compound & symmetry & case & method & remark & ε(+1/-1) − E$_{VBM}$ under [100] uniaxial stress at +1% strain [eV] \\
\hline
monoclinic InGaZnO$_{4}$ & No. 10 & Al-for-Zn substitution adjacent to a native O interstitial, chemically ordered cations, lowest-energy relaxed structure in each charge state & HSE06 & it may have changed its form; not checked against measurements & 1.954 \\